Simulation summary

* M-type LuTaO4 (C2/c), (010) surface, 5.4 Å film: MACE-MPA-0 (machine-learned potential) surface formation energy 1.22 J m-2
* Hf2ZrCN (R3m), (11-20) slab, 9.7-Å-thick slab: SevenNet-0 (machine-learned potential) surface formation energy 2.01 J m-2
* Ti2Nb3CN4 (Immm), (010) slab, 6.5-Å-thick slab: PBEsol surface formation energy 1.60 J m-2
* Pb5S4Se (R-3m), (11-20) slab, 4.2-Å-thick slab: MS2 (remark: doubtful: it includes the strain energy of another functional's geometry) surface formation energy 0.26 J m-2
* rock-salt AgCl, (001) slab, 11.1-Å-thick slab: MACE-MPA-0 (machine-learned potential) surface formation energy 0.14 J m-2
* LiPbOI (C2/m), (010) surface, 10.1 Å film: MACE-MPA-0 (machine-learned potential) surface formation energy 0.20 J m-2
* InSb (Pmmn), (010) surface, 6.1 Å film: LDA (remark: doubtful) surface formation energy 0.42 J m-2
* AlN (F-43m), (110) surface, 10.8 Å film: PBE (remark: doubtful: it includes the strain energy of another functional's geometry) surface formation energy 2.31 J m-2
* L21 VCo2Al, (110) slab, 4.0-Å-thick slab: PET-OMat-S (machine-learned potential) surface formation energy 2.14 J m-2
* Ga2AsBi (R3m), (11-20) surface, 10.5 Å film: MACE-MPA-0 (machine-learned potential) surface formation energy 0.33 J m-2
* hexagonal Na3Sb, (0001) slab, 4.7-Å-thick slab: MACE-MPA-0 (machine-learned potential) surface formation energy 0.24 J m-2
* YInN2 (P4/mmm), (110) slab, 7.2-Å-thick slab: PBEsol surface formation energy 0.95 J m-2
* CuSe2 (Pnnm), (010) surface, 6.1 Å film: PET-OMAD-S (machine-learned potential) surface formation energy 0.18 J m-2
* GaAl3As3Bi (R3m), (11-20) slab, 10.3-Å-thick slab: r2SCAN surface formation energy 0.60 J m-2
* AgCu2Sn (Ama2), (100) surface, 4.4 Å film: PET-OMat-S (machine-learned potential) surface formation energy 0.80 J m-2
* CdZn4S5 (I-4m2), (100) slab, 7.8-Å-thick slab: PET-OMAD-S (machine-learned potential) surface formation energy 0.47 J m-2